Calculated properties

bare monoclinic HfO2(-111), C atom (bonded to 3 H and C) of intact adsorbed acetic acid, coverage 0.76 per nm²
functional: HSE06 ΔSCF on r2SCAN+rVV10 geometries
remark: not checked against measurements; at best metastable, as a reacted form is lower
C 1s binding energy shift relative to C bonded to 3 H and C in gas-phase AcOH: -1.50 eV

Cu (111), bare, reaction [C4H9S]* + Si2Cl6 → Cl* + [C4H9S]Si(SiCl3)Cl2 at a full inhibitor layer of butanethiol (bound by BuSH → C4H9S* + ½ H2; 6.1 per nm²), less one molecule per cell,, 1.48 nm² supercell
functional: r2SCAN+rVV10
QTAIM charge of the reacting Cu atom at the transition state: 0.10 e
QTAIM charge of the reacting S atom at the transition state: -0.47 e
QTAIM charge of the reacting Si atom at the transition state: 1.97 e
QTAIM charge of the reacting Cl atom at the transition state: -0.72 e

the gas-phase dissociative electron attachment e⁻ + SiF2(OH)2 → SiF2(OH) + OH⁻
functional: B2GP-PLYP-D3(BJ)//ωB97X-D3(BJ)
remark: not checked against measurements
thermochemical onset at 0 K: 4.13 eV

Hf at the Σ5 symmetric tilt grain boundary with [001] tilt axis and (310) GB plane in bcc Mo, on a Mo site at a distance of 2.1 Å from the grain boundary plane, 1 solute atom per 0.78 nm² of boundary
functional: r2SCAN
remark: this method missed its lab check
E_seg vs. substitutional solute in bulk Mo (E_seg < 0: segregation favored): 0.11 eV

gas-phase dissociative ionization e⁻ + Ru(CO)3(thf) → Ru(CO)3⁺ + THF + 2 e⁻, thf: tetrahydrofuran
functional: ωB97M-V//ωB97X-D3(BJ)
remark: not checked against measurements; far from the other functionals
thermochemical onset at 0 K: 8.37 eV

ZB AsGa, Sb substituting for Ga, 1 × 10²⁰ cm⁻³ defects in the +1 charge state, 1 unpaired electron each, excluding scattering by free carriers
functional: HSE06 (partly with r2SCAN force constants) + T-matrix and Boltzmann transport
remark: the same calculation in r2SCAN missed its lab check on dopants that give free carriers; the defect's scattering is probably a little low; leaves out scattering by the defect's spin or reorientation; from a small supercell, whose images affect the defect strongly
κL (300 K, defect IFC perturbation only): 22.1 W/(m·K)

Σ57 (445)[1-10] symmetric tilt grain boundary in fcc Ir
functional: PBEsol
remark: not checked against measurements
separation work: 4.24 J/m²

one Rh atom on free-standing monolayer 1H-MoS2 with one S vacancy in the upper face, at 2% biaxial tension
functional: RPBE on r2SCAN+rVV10 geometries
remark: the same calculation in r2SCAN+rVV10 missed its lab check
adsorption energy at the most stable site, relative to the isolated atom (positive = bound): 4.07 eV
ETS − E_free atom for penetration through the sheet: -0.27 eV
energy of the lowest-energy site referenced to the adatom on the pristine sheet: -1.60 eV
energy difference between the penetration transition state and an adatom on the pristine sheet, positive if the transition state is higher: 2.19 eV

aqueous conversion of [In(CHN4)(H2O)5]²⁺ (octahedral, singlet, ligand bound by 1 ring N) to [In(CH2N4)(OH)(H2O)4]²⁺ (octahedral, singlet, ligand bound by 1 ring N, protonated at ring N), balanced by liquid water; ligand, in any protonation state: tetrazolate
functional: LC-ωPBE-D3(BJ)/SMD//B3LYP-D4 with no outer waters
remark: not checked against measurements
ΔG° at 25 °C: 4.2 kJ/mol

amorphous phase of In-Ga-Zn-O with 10:1:1 cation stoichiometry, In atom (bonded to 5 O; 2.80 Å from the defect) at interstitial H (charge +1; as a hydroxyl; nearest metals In at 2.5 Å, In at 2.6 Å, In at 2.8 Å, In at 2.9 Å and In at 2.9 Å)
functional: r2SCAN
remark: such values missed their lab check, which had only other elements; a learned potential made the glass; the structure isn't a minimum in HSE06; includes a lasting rearrangement of the glass
¹¹⁵In nuclear quadrupole coupling constant (C_Q): 186 MHz
electric field gradient asymmetry parameter: 0.53

Al3Hf in I4/mmm, antisite Hf on the Al sublattice, Al site, Wyckoff position 4d, Al3Ti-type (D0_22)
functional: r2SCAN
ΔV_rel, 256-site supercell: 9.7 Å³
distance from the point-defect atom to the closest aluminum atom: 2.85 Å
Bader net charge of the hafnium atom forming the defect: 0.69 e

gas-phase dissociative electron attachment e⁻ + AlMeEt → AlMe + C2H5⁻
functional: B2GP-PLYP-D3(BJ)//ωB97X-D3(BJ)
remark: not checked against measurements
thermochemical onset at 0 K: 1.97 eV

Ge-H bond cleavage in Ge(SiH3)F2-H (SiGe cluster model) by aqueous HF, microsolvated by 3 extra waters, 1 mol/L etchant, associative route
functional: LC-ωPBE-D3(BJ)/SMD//B3LYP-D4
remark: this method missed its lab check
G_rel of the reactant complex (RC) at 25 °C, with the infinitely separated reactants set to zero: 22.5 kJ/mol
free energy of TS1 (Ge–F formation with H transfer) relative to the isolated reactants at 25 °C: 23.5 kJ/mol
ΔG(INT) vs. separated reactants (adduct, 25 °C): 22.3 kJ/mol
G(TS2) − G(separated reactants) for the Ge–H bond-breaking and H-transfer step at 25 °C: 126.6 kJ/mol
free energy of the product complex with respect to the isolated reactants at 25 °C: 0.9 kJ/mol

amorphous InGaZnO4 (a-InGaZnO4), O atom (bonded to 1 Ga and 2 Zn; 2.77 Å from the defect) at an O vacancy holding two H (charge +2; as one H on metal and a hydroxyl; the missing O was bonded to 3 In and 1 Zn; nearest metals In at 1.8 Å, Zn at 2.0 Å, In at 2.4 Å, In at 2.6 Å and Ga at 3.5 Å)
functional: r2SCAN
remark: such values missed their lab check; a learned potential made the glass; includes a lasting rearrangement of the glass
¹⁷O C_Q: 5.26 MHz
electric field gradient asymmetry parameter: 0.76

AlPd in P213, native Al interstitial, non-split, open-site interstitial, lowest E_f of those found
functional: PBEsol + dilute-defect thermodynamics with r2SCAN vibrations
remark: not checked against measurements
log10 ceq (per lattice site) at 400 °C, stoichiometric composition: -25.1
log10 of the equilibrium defect concentration per lattice site at 400 °C with 0.2 at.% excess Al: -20.9
log10 of the equilibrium defect concentration per lattice site at 400 °C with 0.2 at.% excess Pd: -29.3

1,2,4-triazole adsorbed on bare Cu2O(111), non-dissociative adsorption, θ = 0.81 nm⁻²
functional: rev-vdW-DF2//r2SCAN+rVV10
binding energy to the surface (negative if bound): -1.79 eV

amorphous phase of In-Ga-Zn-O with 1:3:2 cation stoichiometry, H atom (neighbours Ga at 1.64 Å (which has 3 O), Zn at 1.71 Å (3 O); nearest O at 2.72 and 2.73 Å) at an O vacancy holding two H (charge 0; as two H on metals; the missing O was bonded to 2 Ga and 1 Zn; nearest metals Ga at 1.7 Å, Zn at 2.0 Å, Ga at 2.0 Å, Ga at 3.1 Å and In at 3.4 Å)
functional: r2SCAN
remark: such values missed their lab check, which had only other elements; a learned potential made the glass
C_Q(²H): 0.098 MHz
electric field gradient asymmetry parameter: 0.01

Sb substituting for Si at the metastable form of the coincidence interface of Si-terminated NiSi2(111) with O-terminated α-quartz SiO2(0001), Γ = 1/0.88 atoms/nm², 7:4 interface supercell, twisted by 19.1°, SiO2 lattice strained 2.4% and 2.4%
functional: r2SCAN
remark: not checked against measurements; an idealized interface, with no sites tried inside the SiO2; the partner has distorted; the clean interface may be only metastable
impurity segregation energy at the most favourable site with respect to a substitutional lattice site in bulk NiSi2 (negative = exothermic): -2.55 eV

otherwise hydrogen-terminated Ge(110) surface, reaction Si3H8(g) → SiH(SiH3)2* + H* (dissociative adsorption) at two bonded surface atoms (bare Ge and bare Ge), 1.36 nm² surface cell
functional: transition-state theory on HSE06-D3(BJ)//r2SCAN+rVV10
remark: r2SCAN+rVV10 missed its lab check on barriers
log10 of the gas-surface reaction rate in s⁻¹ per free site at a reactant gas pressure of 1 Torr and 300 °C: 0.1
log10 of the gas-surface reaction rate in s⁻¹ per free site at a reactant gas pressure of 1 Torr and 400 °C: 0.2
log10 of the gas-surface reaction rate in s⁻¹ per free site at a reactant gas pressure of 1 Torr and 500 °C: 0.2
base-10 logarithm of the rate constant (s⁻¹) at 300 °C, with the adsorbed state as the initial state: 5.7
base-10 logarithm of the rate constant (s⁻¹) at 400 °C, with the adsorbed state as the initial state: 6.6
base-10 logarithm of the rate constant (s⁻¹) at 500 °C, with the adsorbed state as the initial state: 7.3

N2OSi2 in Cmc21, Fe substituting for Si
functional: HSE06
remark: this method missed its lab check on levels
PL FWHM (300 K, hole capture, initial charge -2): 0.70 eV

AlRu in Pm-3m, disorder due to antisite defects, long-range order parameter S = 0.51, with 1 fully ordered and 0 fully disordered
functional: PBEsol
smallest nearest-neighbour separation between aluminum atoms: 2.50 Å
d_min(Al–Ru): 2.40 Å
smallest nearest-neighbour separation between ruthenium atoms: 2.40 Å

perovskite compound LaLuO3, (001)-oriented film under +2% biaxial strain, space group P21/m, pseudocubic axes with a ≤ b, single domain, 0 K, constant strain
functional: r2SCAN+rVV10 with PBEsol's Born charges and ε∞
remark: not checked against measurements
out-of-plane dielectric constant between fields of ±1 MV/cm: 25.8
out-of-plane induced polarization at 1 MV/cm: 2.19 μC/cm²
energy-storage density W at 1 MV/cm normal to the film: 1.10 J/cm³

gaseous InMe2Et⁺, doublet, cation of: ethyldimethylindium
functional: ωB97X-D3(BJ)
shortest centre–ligand In–C bond distance: 2.091 Å
largest In–C separation between centre and ligand: 2.541 Å
smallest ∠(C–In–C): 97 deg
maximum C–In–C valence angle: 165 deg

β-Si3N4 in P63/m, Au on Si's site, charge +1, spin 1, about C1 symmetry, nucleus: N with 2 Si at 1.76 to 1.77 Å and 1 Au at 1.94 Å, with the most spin
functional: HSE06
¹⁴N principal hyperfine coupling constant (smallest in magnitude): 5.80 MHz
¹⁴N principal hyperfine coupling constant (middle by magnitude): 9.21 MHz
¹⁴N hyperfine A-tensor eigenvalue with the largest absolute value: 47.5 MHz
core-polarization contribution to the ¹⁴N isotropic hyperfine coupling constant: -14.8 MHz